DFT results

crystal	symmetry	case	theory	result
Li4MnO6Ru	C2	-	PBE+U	formation energy from the elements -2.04 eV atom⁻¹
GaZn5	P-6m2	under uniaxial strain of -3% in the [1-100] direction	PET-MAD-S 1.6 (machine-learned potential)	E_strain 2.576 meV per atom; longitudinal stress in uniaxial tension (+) or compression (−) -2.046 GPa